Task: estimate the DFT (r2SCAN) result for Sn2PdRhBa in P4/nmm.
Answer: shear modulus 30.9 GPa, Young's modulus 82.1 GPa, Poisson ratio 0.33, density 8.12 g/cm³, hydrostatic bulk modulus 79.2 GPa and universal anisotropy index 0.56

Task: estimate the DFT (r2SCAN) result for Rh2FeGa in Fm-3m.
Answer: log moment slope with log volume 0.44 and hydrostatic bulk modulus 216 GPa

Task: estimate the r²SCAN+rVV10 result for Bi2Sr2Se5 in P-3m1.
Answer: bulk modulus 38 GPa

Q: What does r²SCAN+U give for PuPbF6 in R-3m?
A: The nearest neighbours (Pu–F) is 2.17 Å and the nearest neighbours (Pb–F) is 2.45 Å.

Q: What does DFT (r2SCAN) give for MgTi5 in Cm?
A: The states at the Fermi level is 0.90 per eV per atom.

Task: estimate the DFT (r2SCAN) result for In4Pt3Ba in P4/mmm.
Answer: colour CIELAB (L*) 79, colour CIELAB (a*) 4, colour CIELAB (b*) 5 and colour CIELAB (C*) 6

Q: What does r²SCAN+rVV10 give for TiK2I4Cl2 in C2/m?
A: The distance to the next valence band is 0.26 eV.

Q: What does r²SCAN+rVV10 give for NiCs2P2S6 in P2_1/c?
A: The electron density of states mass is 15 m_e, the effective density of conduction states at 300 K is 1.5e+21 per cm³, the distance to the next conduction band of its spin is 0.00 eV, the hole mass is 3.9 m_e, the hole density of states mass is 4.4 m_e and the effective density of valence states at 300 K is 2.3e+20 per cm³.

Q: What does DFT (r2SCAN) give for ZnRu6Zr5 in Immm?
A: The elastic constant (C11) is 303 GPa, the elastic constant (C12) is 121 GPa, the elastic constant (C13) is 153 GPa, the elastic constant (C22) is 336 GPa, the elastic constant (C23) is 125 GPa and the elastic constant (C33) is 301 GPa.

Q: What does r²SCAN+rVV10 shifted to the HSE06 gap give for KCmCl4 in P-1?
A: The refractive index at 589 nm (at 26° from b) is 1.73, the refractive index at 589 nm (at 35° from a) is 1.75 and the refractive index at 589 nm (along c) is 1.77.

Task: estimate the DFT (r2SCAN) result for Ir5MoHf6 in Cmmm.
Answer: electrons per atom (filled shells, Hf 5d) 2.9, band centre from the Fermi level (filled shells, Hf 5d) -3.51 eV, electrons per atom (filled shells, Mo 4d) 5.6, band centre from the Fermi level (filled shells, Mo 4d) -2.05 eV, electrons per atom (filled shells, Ir 5d) 7.9 and band centre from the Fermi level (filled shells, Ir 5d) -3.73 eV

Q: What does DFT (r2SCAN) give for TlCuSb2S4 in Cmcm?
A: The field gradient Vzz (Sb) is -3.88 ×10²¹ V/m², the field gradient's asymmetry (Sb) is 0.05, the quadrupole coupling size (Sb) is 51.0 MHz and the highest NQR line (Sb) is 15.3 MHz.